a-In-Ga-O (cation ratio In:Ga = 3:1), In atom (bonded to 5 O; 3.51 Å from the defect) at an O vacancy holding one H (charge +1; as H on metal; the missing O was bonded to 3 In and 1 Ga; nearest metals Ga at 1.8 Å, In at 2.2 Å, In at 2.3 Å, In at 2.8 Å and Ga at 3.4 Å) / DFT (r2SCAN) (remark: not checked against measurements; a learned potential made the glass; without the cell's charged background, about 0.2 eV higher per unit of positive charge; with the core hole its sign may differ) / In 1s binding energy shift in the initial-state approximation, relative to the In mean in the pristine film: 0.06 eV / In 1s binding energy shift in the initial-state approximation, relative to the same atom without the defect: 0.08 eV